Calculated properties

Formula, Space group, System, Method, Density of states N(E) averaged over approximately E_F ± 0.4 eV [states/eV per atom]
Ba3Au, Cmcm, "neutral Ba vacancy defect (14-fold site), 24-atom host supercell", r²SCAN, 1.191
UReB3, P6_3/mmc, "Y-for-U substitution, 1 of 6 replaced", LDA+SOC, 0.538
TiTaGe, I4/mmm, "Nb-for-Ta substitution, 1 of 10 replaced", GGA-PBEsol, 0.612
L11 PtCu, R-3m, "Ge substituting for Pt, 1 in 16", GGA-PBEsol, 0.519